Calculated properties

bare TiN(100), surface Ti atom (bonded to 5 N, and to Ga of the adsorbate; level with the adsorbate-free surface's top heavy atom) beside the adsorbed product of the step GaMe3 → GaMe2* + Me*, coverage 0.86 per nm² by r2SCAN ΔSCF on r2SCAN+rVV10 geometries (remark: its lab check passed, but had no case like this; the program warned about the relaxation's electronic state; the product may have lower forms) -> Ti 2p3/2 CLS relative to the substrate component 0.03 eV, Ti 2p3/2 initial-state shift vs. the substrate line -0.07 eV, relaxation contribution to the Ti 2p3/2 chemical shift with respect to the substrate peak 0.10 eV
fluorinated anatase TiO2(101), with 5.2 terminal F and 5.2 bridging F per nm², surface Ti atom (bonded to 2 F and 4 O, and to O of the adsorbate; 1.4 Å below the adsorbate-free surface's top heavy atom) beside intact adsorbed iPrOH, coverage 0.86 per nm² by PBEsol ΔSCF on r2SCAN+rVV10 geometries (remark: its lab check passed, but had no case like this; less sure, as electrons probably drifted into a level that the hole pulls down; less sure for a transition metal in a compound) -> Ti 2p3/2 CLS relative to the substrate component 0.68 eV
bare (001) surface of C54-TiSi₂, surface Ti atom (bonded to 8 Si, and to Cl and Mo of the adsorbate; level with the adsorbate-free surface's top heavy atom) beside intact adsorbed MoOCl4, coverage 0.64 per nm² by r2SCAN ΔSCF on r2SCAN+rVV10 geometries (remark: its lab check passed, but had no case like this; the thin slab distorts; the surface is metastable, as it has a lower form; partly dissociated, with a bond stretched by over 18%; at best metastable, as a reacted form is lower) -> Ti 2p3/2 CLS relative to the substrate component 0.69 eV, Ti 2p3/2 initial-state shift vs. the substrate line 0.96 eV, relaxation contribution to the Ti 2p3/2 chemical shift with respect to the substrate peak -0.27 eV
adsorbate-free Cu(111), Ti atom (bonded to 4 O) of intact adsorbed Ti(OiPr)4, coverage 0.67 per nm² by r2SCAN ΔSCF on r2SCAN+rVV10 geometries (remark: not checked against measurements; less sure for a transition metal in a compound) -> core-level Ti 2p3/2 binding-energy shift (relative to Ti bonded to 4 O in gaseous Ti(OiPr)4, after adding the adsorbate-free surface's work function) -1.06 eV, initial-state part of the Ti 2p3/2 shift (relative to Ti bonded to 4 O in gaseous Ti(OiPr)4, after adding the adsorbate-free surface's work function) 2.18 eV, final-state (screening) part of the Ti 2p3/2 shift (relative to Ti bonded to 4 O in gaseous Ti(OiPr)4, after adding the adsorbate-free surface's work function) -3.24 eV